Computed values

bare molybdenum (110) substrate, band of the skeletal bend at O bonded to C and two Mo (mixed with the Mo-O stretch of O bonded to C and two Mo; one mode per cell) at the reacting site after the step OMe* → H2C=O* + H* (earlier: OMe is adsorbed alone), 1.1 nm² surface cell by GGA-PBEsol (remark: not checked against measurements; the product may have lower forms) → integrated IR absorption intensity per cell, polarised along the surface normal 0.8 km/mol
HfO2/SiO2 on Si(001), added Al atom (bonded to 1 O at 1.70 Å and 2 Si at 2.38 Å; 0.7 Å into the Si from the Si/SiO2 interface at the channel's upper face) at a Si dangling bond (backed by two Si and one O) with Al in place of the Si (charge 0; 0.7 Å into the Si from the Si/SiO2 interface at the channel's upper face) in a stack by r²SCAN ΔSCF on HSE06 geometries (remark: atoms' shifts narrowly missed their lab check; one small model of the interface) → Al 2p peak position in binding energy (zero at the Si VBM, one-point experimental calibration) 73.34 eV
monoclinic (P21/c) HfO2 with Y on 6.25% of the cation sites and compensating vacancies on 1.56% of the O sites, clamped to the polar phase's (001) plane at -1% biaxial strain, in its own lowest orientation, one quasi-random Hf30Y2O63 cell by LDA (remark: not checked against measurements) → energy referenced to the polar Pca21 film -27.9 meV per formula unit
amorphous In-Ga-Zn-O (In:Ga:Zn = 1:1:2), Zn atom (bonded to 4 O; 3.54 Å from the defect) at an O vacancy (charge 0; the missing O was bonded to 1 In and 2 Zn; nearest metals Zn at 1.9 Å, Zn at 2.0 Å, Ga at 2.7 Å, In at 2.7 Å and Zn at 3.5 Å) by HSE06 on r²SCAN geometries (remark: such values missed their lab check; a learned potential made the glass) → electric quadrupole interaction constant C_Q(⁶⁷Zn) 42.0 MHz
ordered Hf₀.₅Zr₀.₅O₂ (P2₁), Sr_Zr, alloy with an ordered atomic arrangement by r²SCAN → strontium Bader net charge at a total defect charge of +2 1.62 e, strontium Bader net charge at a total defect charge of 0 1.59 e, strontium Bader net charge at a total defect charge of -2 1.58 e
amorphous indium zinc oxide with an atomic In:Zn ratio of 5:1, In atom (bonded to 5 O; to 6 O without the defect; 3.75 Å from the defect) at interstitial H (charge -1; as a hydroxyl; nearest metals In at 2.7 Å, In at 2.7 Å, In at 2.9 Å, In at 3.3 Å and In at 3.3 Å) by LAK on r²SCAN geometries (remark: such values missed their lab check, which had only other elements; a learned potential made the glass; metals trap two of the electrons, and in HSE06 such forms are almost never as stable as charge +1; includes a lasting rearrangement of the glass; the sign means little, as η is near 1) → quadrupole coupling constant C_Q of ¹¹⁵In -289 MHz
the reaction Ir(hfac)(CO)2* → Ir(hfac)(CO)* + CO* on Ir(111) precovered with 5.6 CO per nm², 1.61 nm² cell, hfac: hexafluoroacetylacetonate by harmonic transition-state theory on optB88-vdW//rev-vdW-DF2 (remark: the same calculation in rev-vdW-DF2 missed its lab check on clean surfaces' barriers; may be too fast, as any rise to the separated fragments isn't counted) → lg(k_fwd/s⁻¹) at 200 °C 10.4, lg(k_fwd/s⁻¹) at 300 °C 10.8, lg(k_fwd/s⁻¹) at 400 °C 11.1, log10 of the reactive uptake coefficient at 300 °C, excluding site blocking by the layer 0.0
β-Ga2O3 (C2/m), S on O's site next to a vacancy of Ga, on the Ga site with 4 O neighbours at a mean 1.84 Å and the O site with 3 Ga neighbours at a mean 1.91 Å, net spin 1 μB at charge -2 and 0 μB at charge -3 by HISS (remark: one charge is never the lowest (negative U); the host also self-traps holes; such values missed their lab check) → 0 K emission peak width (FWHM) for capture of a VBM hole by the -3 charge state 0.52 eV
clean (010)-oriented NiSi surface (Pnma convention, b shorter than a and c), surface Ni atom (bonded to 6 Si, and to Nb of the adsorbate; 1.3 Å below the adsorbate-free surface's top heavy atom; one of 2 alike) beside reacted NbCl5 (split into Cl3Nb (on Ni and Si), Cl (on Si) and Cl (on Ni and Si)), adsorbed at an areal density of 0.89/nm² by r²SCAN on r²SCAN+rVV10 geometries (remark: the thin slab distorts; the surface is metastable, as it has a lower form; other products may be lower) → ground-state Bader charge of Ni -0.46 e, Bader charge of Ni with the core hole (hole charge included) -0.10 e
amorphous InGaZnO4 of low density (5.53 g/cm³), O atom (bonded to 2 Ga and 1 Zn; 2.40 Å from the defect) at an O vacancy with one H 2.7 Å away (charge -1; as H on metal; the missing O was bonded to 1 Ga and 2 Zn; the metals nearest to the vacant site are Ga at 1.4 Å, Zn at 1.8 Å, Ga at 2.9 Å, Zn at 3.4 Å and Ga at 3.7 Å) by r²SCAN (remark: such values missed their lab check; a learned potential made the glass; metals trap two of the electrons, and in HSE06 such forms are almost never as stable as charge +1) → nuclear quadrupole coupling constant C_Q of ¹⁷O 4.15 MHz, asymmetry ηQ of the quadrupole coupling tensor 0.76
gaseous CrO2(OEt)2, name: diethoxodioxochromium by ωB97M-V//ωB97X-D3(BJ) (remark: not checked against measurements; the double hybrid and the other functionals disagree; the ion is at best metastable) → IE_ad 9.74 eV
amorphous indium gallium oxide with an atomic In:Ga ratio of 2:1, O atom (bonded to 3 In and 1 Ga; 3.99 Å from the defect) at an O vacancy (charge 0; the missing O was bonded to 4 In; nearest metals In at 1.6 Å, In at 2.2 Å, In at 2.2 Å, In at 2.6 Å and In at 3.6 Å) by LAK on r²SCAN geometries (remark: such values missed their lab check; a learned potential made the glass) → nuclear quadrupole coupling constant C_Q of ¹⁷O -0.94 MHz
CH₃* on Al/Sc-terminated Al₃Sc(111) bearing 2.5 pre-adsorbed N,N′-dimethylacetamidinate (Me-amd) ligands per nm², 2.03 nm² cell, Me-amd: N,N'-dimethylacetamidinate by optB88-vdW//rev-vdW-DF2 (remark: the same calculation in rev-vdW-DF2 missed its lab check on clean surfaces) → binding energy to the surface (negative if bound) -2.00 eV
adsorbate-free Ni(111) surface, ordered monolayer of the phosphonic acid C12H24F3O3P (R-PO(OH)2 → RPO3H* + ½ H2, R = 12,12,12-trifluorododecyl), 1-molecule cell, 3.85 molecules/nm² by optB88-vdW on rev-vdW-DF2 geometries (remark: this kind of calculation missed its lab check; such changes were mostly too negative; noisy by about 0.05 eV) → work function change upon coating 0.32 eV
a regular Si-N bond near the interface of Si3N4 on Si(001), 1.8 Å into the amorphous Si3N4 from interface 1, total charge 0, reaction: among the atoms of Si-N + H2O, a step that breaks Si-N and O-H and forms Si-O and N-H by RPBE (remark: one path at one site in one model; not checked against measurements) → energy of the reaction-path starting point relative to the neutral site and H₂O at infinite separation 0.96 eV, final-state energy on the reaction path, measured from the unreacted neutral site and isolated H₂O 0.83 eV
added boron atom in amorphous W₂N, in one cell, at the most stable site, with nearby atoms W 2.14, W 2.21, W 2.32, W 2.34, W 2.37, W 2.59, W 2.60 Å away by r²SCAN (remark: a learned potential made the glass) → AIM charge of B -0.97 e, rough estimate of the partial volume of boron 4.1 Å3, displacement of the most displaced host atom (W) 0.32 Å
c-boron nitride, B_N, charge +1, spin 1/2, about Cs symmetry, nucleus: N with 4 B at 1.52 to 1.58 Å, 2.64 Å from the atom with the most spin, mean of 2 alike by r²SCAN on HSE06 geometries (remark: the ground state is unsure) → ∫(ρ↑ − ρ↓) dV over the atom's Voronoi cell 0.037 electrons
cubic gallium phosphide, N_P-v_P associate, charge 0, spin 1/2, about C1 symmetry, nucleus: Ga with 1 N at 2.03 Å and 3 P at 2.38 to 2.40 Å, 3.39 Å from the atom with the most spin by PBEsol on HSE06 geometries (remark: this charge is never the stable one) → ∫(ρ↑ − ρ↓) dV over the atom's Voronoi cell 0.018 electrons
amorphous In-Ga-Zn-O (In:Ga:Zn = 3:2:1), O atom (bonded to 1 Ga and 2 Zn; 2.97 Å from the defect) at an O vacancy (charge 0; the missing O was bonded to 1 Ga and 3 Zn; nearest metals Zn at 1.6 Å, Ga at 1.7 Å, Zn at 2.3 Å, Zn at 2.5 Å and In at 3.2 Å) by r²SCAN (remark: not checked against measurements; a learned potential made the glass; with the core hole its sign may differ) → initial-state O 1s core-level shift (CLS) from the mean O binding energy in the defect-free film 0.05 eV, initial-state chemical shift of the O 1s XPS binding energy from the same atom's defect-free value 0.32 eV
bare TiSi₂ (001) substrate (C54 phase), Ta atom (bonded to 4 N, and to 2 Si of the surface) of intact adsorbed Ta(NtBu)(NEt2)3, adsorbed at an areal density of 0.64/nm² by r²SCAN on r²SCAN+rVV10 geometries (remark: the thin slab distorts; the surface is metastable, as it has a lower form; partly dissociated, with a bond stretched by over 18%; at best metastable, as a reacted form is lower; a bond of the surface opens) → ground-state Bader charge of Ta 2.17 e, Bader charge of Ta with the core hole (hole charge included) 1.72 e, screening electrons gained by the adsorbate with the core hole (Bader count, which overstates charge transfer) 1.08
quartz (silica) (P3₂21), S_O-Sn_Si associate, charge +1, spin 1/2, about C1 symmetry, nucleus: O with 2 Si at 1.62 to 1.63 Å, 3.02 Å from the atom with the most spin by r²SCAN on HSE06 geometries → CQ(¹⁷O) -4.97 MHz, ∫(ρ↑ − ρ↓) dV over the atom's Voronoi cell 0.042 electrons
Ru(0001) surface with a monolayer of hydrogen adsorbed at fcc hollow sites, F atom (bonded to Ru of the surface; F-surface Ru 2.10 Å) of reacted ClF3 (split into ClF2 (on Ru) and F (on Ru)), adsorbed at an areal density of 0.99/nm² by r²SCAN ΔSCF on r²SCAN+rVV10 geometries (remark: not checked against measurements; other products may be lower) → ΔEB(F 1s) + Φ(adsorbate-free surface), relative to the average over 3 F bonded to Cl in gaseous ClF₃ -5.67 eV, initial-state part of the F 1s shift (relative to F bonded to Cl in gaseous ClF3, a mean over 3 such atoms, after adding the adsorbate-free surface's work function) -2.26 eV, final-state (screening) part of the F 1s shift (relative to F bonded to Cl in gaseous ClF3, a mean over 3 such atoms, after adding the adsorbate-free surface's work function) -3.41 eV
substitutional W on the Sc site at the Al₃Sc(111)/Ti(0001) coincidence interface, 0.87 nm² of interface per solute atom, supercell with 1:4 surface cells, rotation angle 0°, in-plane strains in Ti of -1.6% and -1.6% by r²SCAN (remark: this method missed its lab check; an idealized interface, with no sites tried inside the Ti; the conductor would break within itself first) → Rice-Wang change in cleavage work per impurity atom (negative when embrittling), impurity left on the Ti side of the cleaved interface 4.25 eV, W_sep(segregated) − W_sep(clean), solute on the Ti free surface 0.78 J/m2
Hf on Si's site near the interface of SiO2 on Si0.75Ge0.25(001) strained to Si, 1.4 Å into the amorphous SiO2 from interface 1, at a site bonded to 4 O, Fermi level at the VBM of Si0.75Ge0.25, against hcp Hf and Si by HISS (remark: one site in one model; a hybrid's energy for a metal is a doubtful reference; not checked against measurements) → formation energy, charge state 0 -1.15 eV
Te-doped InAlP₂ (P4̅m2), 6.25% Te_P, 1.4×10²¹ cm⁻³, atomically ordered alloy, neutral dopants on a regular lattice, r2SCAN cell of the dopant-free crystal, SOC off by HSE06 on r²SCAN geometries (remark: this method missed its lab check) → computed Eg(doped) − Eg(undoped), taken between host-like band edges -0.115 eV
CaF2 (Fm-3m), Na on Ca's site next to interstitial F, in its lowest form at each charge by HSE (remark: the supercell may bias an open shell's anisotropy; not checked against measurements) → ΔEf (q = +1, EF = E_VBM) at a hydrostatic volume change ΔV/V0 = -1.5% 123 meV, ΔEf (q = +1, EF = E_VBM) at a hydrostatic volume change ΔV/V0 = +1.5% -124 meV, formation energy shift for q = +1 at EF = EV under -2% in-plane biaxial strain on (001), energetically preferred orientation 255 meV, formation energy shift for q = +1 at EF = EV under +2% in-plane biaxial strain on (001), energetically preferred orientation -216 meV, strain-induced shift in formation energy for the lowest-energy defect orientation, uniaxial stress along [110], -1% strain, q = +1, EF = E_VBM 25 meV, strain-induced shift in formation energy for the lowest-energy defect orientation, uniaxial stress along [110], +1% strain, q = +1, EF = E_VBM -30 meV
initially bare CoSi2(111), ending in a Si-Co-Si trilayer, after adsorbing 12.8 O per nm², 1.10 nm² cell by r²SCAN+rVV10 (remark: a rebuilt layer, which a real surface needn't reach) → Φ 5.07 eV, change in surface work function compared with the surface before modification -0.26 eV
zinc-blende aluminum arsenide, Be_Al-v_As associate, charge +2, C3v symmetry, atom: the defect's Be, with 3 As as neighbours by r²SCAN → ωE (stiffest axis, all other atoms clamped) 537 cm-1, Einstein-oscillator wavenumber ν̃_E for one atom vibrating along its second-stiffest axis in an otherwise rigid lattice 537 cm-1, single-atom vibrational frequency in the softest direction with all other atoms frozen 306 cm-1
bilayer of H-WSTe (S-W-Te from the bottom) midway between AbA BaB and AbA CbC stacking, stacking listed bottom to top, anions in uppercase by HSE06-D3(BJ) on r²SCAN+rVV10 geometries (remark: not checked against measurements) → potential step (top vacuum minus bottom vacuum) 2874.8 mV
W/graphene (single adatom) at 3% biaxial tension by transition-state theory on PBEsol with r²SCAN+rVV10's prefactor (remark: the same calculation in r2SCAN+rVV10 missed its lab check on barriers; assumes that the spin changes freely along the path; functionals disagree on its spin) → jump rate per path along the easiest diffusion direction at 25 °C 2500 s⁻¹, jump rate per path along the easiest diffusion direction at 100 °C 140000 s⁻¹, jump rate per path along the easiest diffusion direction at 250 °C 1.4e+07 s⁻¹, jump rate per path along the easiest diffusion direction at 400 °C 1.8e+08 s⁻¹
4H-SiC (P63mc), Mg on Si's site next to P on C's site, 4H polytype, charge 0, Cs but nearly C3v symmetry, local vibrational mode: the 2nd highest of 4, in a phonon gap by PBEsol at r²SCAN's lattice (remark: its lab check passed, but had no case like this) → harmonic vibrational wavenumber 694 cm-1
rutile germanium dioxide, Arᵢ migration, path: the lowest for long-range travel along one line, charge 0 by HSE (remark: not checked against measurements) → migration barrier 0.22 eV, pressure derivative of the migration barrier, dE_m/dP 1.4 Å3, biaxial strain sensitivity of the activation energy for migration, (001) plane, tension positive -27 meV/%, (∂Em/∂ε)_min over orientations, uniaxial stress along [100], tension positive -57 meV/%, upper limit over orientations of the slope of hopping barrier versus tensile strain, uniaxial loading along [100] 42 meV/%